DFT results

MACE-MPA-0 (machine-learned potential) predicts that TiVZn₄ (F4̄3m, cubic) (remark: not the ground state) has a cell volume per atom of 14.6 A^3/atom.
DFT-PBEsol predicts that CsRbPtH₂ (R3m, rhombohedral) has an average electron effective mass of 0.69 m_0.
OFR2 predicts that Ti3RuAg4 (P4/mmm) (on the lattice of Ti3RuPd4) has a net magnetization of 0.07 μ_B/atom.
DFT-PBEsol gives CaAg₂SiSTe₃ (Cm, monoclinic) a cell volume per atom of 28.0 A^3/atom.
hybrid DFT (HSE06) predicts that InGa₂BP₄ (R3m, rhombohedral) (+0.5% biaxial strain parallel to (0001)) has a calculated direct band gap of 0.839 eV, a strain energy Es of 0.561 meV/atom and a ⟨σ∥⟩ (tension positive) of 0.921 GPa.
DFT-PBEsol gives YZn (Cmcm) (remark: without LO-TO splitting) a top zone-centre optical mode of 192 cm-1.
r2SCAN+SOC predicts that Sc₂Pd₂AgAu (Amm2, orthorhombic) has a cell volume per atom of 17.5 A^3/atom.
DFT (r2SCAN) gives Fe₂MnCo₅Al₄ (I4/mmm, tetragonal) a cell volume per atom of 11.9 A^3/atom.
PET-OMat-S (machine-learned potential) gives YCu4Al2 (I4/mmm) an incompressibility of 106 GPa.
DFT-PBEsol predicts that HfRuIrAl (F4̄3m, cubic) (remark: without LO-TO splitting) has a top zone-centre optical mode of 283 cm-1.
HSE06+D3(BJ) predicts that TiSe₂ (P6₃mc, hexagonal) (-1.6% biaxial strain parallel to (0001)) has a N(E) within ~0.2 eV of EF of 0.222 states/eV per atom, a strain energy Es of 5.117 meV/atom and a ⟨σ∥⟩ (tension positive) of -2.688 GPa.
AM05+U gives BiFeO₃ (R3̄c, rhombohedral) a net magnetization of 1.00 μ_B/atom. Experiment gives BiFeO3 (perovskite) a saturation moment per atom of 0.01 μB (in a saturating field, 5 K, weak ferromagnetism of canted antiferromagnet, epitaxial film, SQUID magnetometry).
MACE-MPA-0 (machine-learned potential) predicts that NaLi2MoF6 (R-3) (+3% uniaxial strain along [0001], other dimensions held) has a strain energy Es of 3.880 meV/atom and a tension-positive uniaxial stress of 3.193 GPa.
GFN1-xTB (tight binding) predicts that B₄P₃Sb (Amm2, orthorhombic) (uniaxial ε_[001] = +1.5%, ε⊥ = 0) has a calculated bandgap of 0.95 eV.
DFT-PBEsol predicts that LaScCu2O4 (P-3m1) has a calculated direct band gap of 2.224 eV.
HISS gives XA-type Fe₂CoSi (-0.75% biaxial strain parallel to (001)) a calculated bandgap of 0.00 eV.